First-principles data

BaCaCu4O6 in Pmm2 / WC / density of electronic states g(E) within roughly 0.4 eV on either side of the Fermi level 0.302 states/eV per atom
TaCo6Ti5 in Cmmm, on the lattice of TaCo6Al5 / PBEsol / density of electronic states g(E) within roughly 0.4 eV on either side of the Fermi level 1.241 states/eV per atom
V4Ru8Ga3Si in Pmmm, -3% uniaxial strain along [010] / r²SCAN / density of electronic states g(E) within roughly 0.4 eV on either side of the Fermi level 0.488 states/eV per atom / strain energy 13.17 meV atom⁻¹ / uniaxial normal stress (compression negative) -10.69 GPa
RuSn4 in P3121 / PBEsol / density of electronic states g(E) within roughly 0.4 eV on either side of the Fermi level 0.466 states/eV per atom / GH 37.72 GPa / E_Hill 98.72 GPa / elastic tensor component C11 122.7 GPa / elastic tensor component C12 60.19 GPa / elastic tensor component C13 63.10 GPa
VBr3 in C2/m, spins alternating (100) planes / SOGGA11 / density of electronic states g(E) within roughly 0.4 eV on either side of the Fermi level 0.950 states/eV per atom / largest atomic spin magnetic moment 1.800 Bohr magnetons
Y4SnPTe2 in P2/m, P2/m order with 46% unlike pairs / MVS / density of electronic states g(E) within roughly 0.4 eV on either side of the Fermi level 0.283 states/eV per atom
Rh6PdCu in C2/m, C2/m order with 50% unlike pairs / PBEsol (remark: doubtful: the average over energy may be far from the value at the Fermi level itself, and can even change the other way) / density of electronic states g(E) within roughly 0.4 eV on either side of the Fermi level 1.341 states/eV per atom
Zr2WTi2C5 in R3m, R3m order with 12% unlike pairs / r²SCAN / density of electronic states g(E) within roughly 0.4 eV on either side of the Fermi level 0.209 states/eV per atom / E_rel (reference: R-3m ordering, 0% unlike pairs) 2.683 meV atom⁻¹
La2Y4Au4ZnAgIn6 in Imm2 / r²SCAN+rVV10 / density of electronic states g(E) within roughly 0.4 eV on either side of the Fermi level 0.441 states/eV per atom
C20H20F6O4PS12 in P-1, -0.75% uniaxial strain along [010] / r²SCAN+D3(BJ) / density of electronic states g(E) within roughly 0.4 eV on either side of the Fermi level 0.067 states/eV per atom
Ag3BiO4 in Amm2 / r²SCAN / density of electronic states g(E) within roughly 0.4 eV on either side of the Fermi level 0.503 states/eV per atom
Ca4Ni4Si3Ge in R3, +1.5% biaxial strain in the (0001) plane / PBEsol / density of electronic states g(E) within roughly 0.4 eV on either side of the Fermi level 0.395 states/eV per atom / strain energy 3.526 meV atom⁻¹ / mean biaxial stress (tension positive) 1.913 GPa
Bi3S3Se2 in I4/mmm / r²SCAN-L / density of electronic states g(E) within roughly 0.4 eV on either side of the Fermi level 0.471 states/eV per atom
In2Sb2B3N7 in Imm2, on the lattice of In2Al2B3N7 / BEEF-vdW / density of electronic states g(E) within roughly 0.4 eV on either side of the Fermi level 0.101 states/eV per atom
Fe2Ni9Si in P4/mmm / mBEEF / density of electronic states g(E) within roughly 0.4 eV on either side of the Fermi level 0.589 states/eV per atom / spin polarization near the Fermi level -52.84 % / largest atomic spin magnetic moment 3.177 Bohr magnetons
Ti4NbMo3Fe4 in P2/m, at 4 GPa / PBEsol / density of electronic states g(E) within roughly 0.4 eV on either side of the Fermi level 1.080 states/eV per atom